We ran HSE on Sc2V2O7 in Fd-3m and found that its calculated Eg (direct) is 2.68 eV.